Computed values

formula; space group; case; theory; result; observed
Sc-Hf-Cu compound Sc4HfCu; P4/mmm, tetragonal; -; LDA; N(E) within ~0.2 eV of EF 1.336 states/eV per atom; -
NiVP2 (nickel vanadium phosphide); P63/mmc, hexagonal; -; PBEsol; "N(E) within ~0.2 eV of EF 0.523 states/eV per atom; G_VRH 102.3 GPa; Young's modulus (Voigt–Reuss–Hill average) 260.6 GPa; elastic stiffness constant C11 283.9 GPa; elastic stiffness constant C12 130.0 GPa; elastic stiffness constant C13 140.5 GPa"; -
A15 V3Ge; Pm-3n, cubic; strained +3.6% in shear between [001] and [110]; LDA; "N(E) within ~0.2 eV of EF 1.493 states/eV per atom; strain-induced change in total energy 2.032 meV/atom; shearing stress (τ) 2.169 GPa"; -
Ni-Al compound Ni5Al3; Cmmm, orthorhombic; -; OFR2; N(E) within ~0.2 eV of EF 0.482 states/eV per atom; -
Mo2O3 (molybdenum oxide); R-3c, rhombohedral; uniaxial strain ε = +1.5% along [11-20]; r2SCAN+SOC; "N(E) within ~0.2 eV of EF 0.142 states/eV per atom; strain-induced change in total energy 2.231 meV/atom; σ (uniaxial, tension positive) 4.539 GPa"; -
Ti-Ir-Ga compound Ti3Ir2Ga3; P-62m, hexagonal; keeping the Ti3Co2Ga3 lattice; HSEsol; N(E) within ~0.2 eV of EF 0.166 states/eV per atom; -
ordered Sn0.5Ge0.25Si0.25; P3m1, trigonal; biaxial ε∥ = +0.75%, (11-20) plane; HSE12s; N(E) within ~0.2 eV of EF 0.148 states/eV per atom; -
C3 Pb1 Si3 Sn1; Pm, monoclinic; +2% biaxial strain in (001), no Poisson relaxation; r2SCAN; "N(E) within ~0.2 eV of EF 0.289 states/eV per atom; strain-induced change in total energy 9.956 meV/atom; ⟨σ∥⟩ (tension positive) 4.722 GPa"; -
La-Cd compound LaCd5; P6/mmm, hexagonal; -; r2SCAN+D3(BJ); N(E) within ~0.2 eV of EF 0.406 states/eV per atom; -
Zr-Mo-Ir compound Zr2Mo3Ir; R-3m, rhombohedral; strained +3% in shear between [11-20] and [1-100]; PBEsol; "N(E) within ~0.2 eV of EF 0.764 states/eV per atom; strain-induced change in total energy 3.400 meV/atom; shearing stress (τ) 2.050 GPa"; -
Sr-Ag compound SrAg5; P6/mmm, hexagonal; +3% biaxial strain in (11-20), no Poisson relaxation; PBEsol; "N(E) within ~0.2 eV of EF 0.401 states/eV per atom; strain-induced change in total energy 18.68 meV/atom; ⟨σ∥⟩ (tension positive) 4.484 GPa"; -
CrAg3S4; P-43m; -; BLYP; "N(E) within ~0.2 eV of EF 0.535 states/eV per atom; spin polarization near the Fermi level 61.29 %; highest spin magnetic moment among all atomic sites 1.311 Bohr magnetons"; -
ScGa2; P6/mmm; -; r2SCAN; "N(E) within ~0.2 eV of EF 0.360 states/eV per atom; Fermi-surface average of vF 6.186 10⁵ m/s"; -
gamma''-NbNi3; I4/mmm; -; r2SCAN; "N(E) within ~0.2 eV of EF 0.396 states/eV per atom; Fermi-surface average of vF 4.213 10⁵ m/s; ħω_p (directional average) 4.255 eV; free-carrier plasma energy in the ab plane 4.566 eV; ωp ∥ c 3.553 eV; direction-averaged resistivity scaling figure of merit (ρ0λ) 13.35 10⁻¹⁶ Ω m²"; -
Mg-Zr-Au compound MgZr2Au3; P4/mmm, tetragonal; keeping the MgTi2Au3 lattice; HISS; N(E) within ~0.2 eV of EF 0.498 states/eV per atom; -
W-Pd compound WPd3; P63/mmc, hexagonal; -; PBEsol; "N(E) within ~0.2 eV of EF 0.760 states/eV per atom; G_VRH 99.38 GPa; Young's modulus (Voigt–Reuss–Hill average) 263.5 GPa; elastic stiffness constant C11 405.7 GPa; elastic stiffness constant C12 198.9 GPa; elastic stiffness constant C13 153.3 GPa"; -
CaIrRuGe2 (calcium iridium ruthenium germanide); I-4m2, tetragonal; -; vdW-DF3-opt1; N(E) within ~0.2 eV of EF 0.493 states/eV per atom; -
Ti2Si (titanium silicide); P4/nmm, tetragonal; -; MS1; "N(E) within ~0.2 eV of EF 0.873 states/eV per atom; energy difference ΔE with respect to the P-62m phase 67.62 meV/atom"; -
Y-Pt compound YPt; Cmcm, orthorhombic; -; PBEsol; "N(E) within ~0.2 eV of EF 0.689 states/eV per atom; Fermi-surface average of vF 4.710 10⁵ m/s; ħω_p (directional average) 4.986 eV; direction-averaged resistivity scaling figure of merit (ρ0λ) 11.44 10⁻¹⁶ Ω m²"; -
Zr7In; Fm-3m; -; WC; N(E) within ~0.2 eV of EF 1.393 states/eV per atom; -
W2O3 (tungsten oxide); P63/mmc, hexagonal; -; r2SCAN+D3(BJ); N(E) within ~0.2 eV of EF 0.528 states/eV per atom; -
TiGaSi; Cmcm; -2.4% biaxial strain in the (001) plane; r2SCAN; "N(E) within ~0.2 eV of EF 0.464 states/eV per atom; strain-induced change in total energy 13.38 meV/atom; ⟨σ∥⟩ (tension positive) -6.433 GPa"; -
Ta-Pt compound TaPt2; Cmcm, orthorhombic; uniaxial strain ε = -1.5% along [100]; r2SCAN; "N(E) within ~0.2 eV of EF 0.357 states/eV per atom; strain-induced change in total energy 4.318 meV/atom; σ (uniaxial, tension positive) -5.888 GPa"; -
InCuSb2; P2/m; on the lattice of InAuSb2; HSE06; N(E) within ~0.2 eV of EF 0.386 states/eV per atom; -
Zn-Au-Al compound ZnAu2Al; P4/mmm, tetragonal; -; SCAN+rVV10; "N(E) within ~0.2 eV of EF 0.228 states/eV per atom; Fermi-surface average of vF 12.48 10⁵ m/s"; -
YCu6Sb; P4/mmm; -; HISS; N(E) within ~0.2 eV of EF 0.326 states/eV per atom; -
SrCdO2 (strontium cadmium oxide); P4/mmm, tetragonal; -; WC; N(E) within ~0.2 eV of EF 0.108 states/eV per atom; -
FeB-type HfSi; Pnma, orthorhombic; -; PBEsol; "N(E) within ~0.2 eV of EF 0.223 states/eV per atom; G_VRH 101.4 GPa; Young's modulus (Voigt–Reuss–Hill average) 251.8 GPa; ν (Hill average) 0.242; speed of sound (longitudinal, polycrystalline) 5.380 km s⁻¹; shear sound speed (polycrystalline) 3.140 km s⁻¹"; -
Al1 B3 P4; R3m, rhombohedral; -; PBEsol; "N(E) within ~0.2 eV of EF 0.124 states/eV per atom; G_VRH 74.80 GPa; Young's modulus (Voigt–Reuss–Hill average) 187.0 GPa; elastic stiffness constant C11 221.0 GPa; elastic stiffness constant C12 28.87 GPa; elastic stiffness constant C13 86.02 GPa"; -
SrNiRuGe2 (strontium nickel ruthenium germanide); I-4m2, tetragonal; -; r2SCAN; "N(E) within ~0.2 eV of EF 0.324 states/eV per atom; ħω_p (directional average) 3.705 eV; free-carrier plasma energy in the ab plane 3.388 eV; ωp ∥ c 4.269 eV; direction-averaged resistivity scaling figure of merit (ρ0λ) 20.80 10⁻¹⁶ Ω m²; basal-plane ρλ 22.72 10⁻¹⁶ Ω m²"; -
Co-Ni compound CoNi3; R-3m, rhombohedral; biaxial ε∥ = +0.8%, (0001) plane; MS-PBEl; "N(E) within ~0.2 eV of EF 1.004 states/eV per atom; Fermi-surface average of vF 3.595 10⁵ m/s; spin polarization near the Fermi level -69.80 %; highest spin magnetic moment among all atomic sites 1.810 Bohr magnetons"; unstrained CoNi3 (Fm-3m): ordered moment 1.9 μB (for Co, neutron diffraction)
LaIrNi; Imma; -; HSE06; N(E) within ~0.2 eV of EF 0.463 states/eV per atom; -